First-principles data

SevenNet-0 (machine-learned potential) run on cubic intermetallic TiRuRhIn [F-43m], (110)-oriented surface, d_slab = 8.8 Å finished: surface energy = 1.27 J/m²
PET-OMAD-S (machine-learned potential) run on Ti2Sn3SSe9 [Cm], sheet, 1 layer (remark: doubtful: it includes the strain energy of another functional's geometry) finished: formation energy = -0.59 eV per atom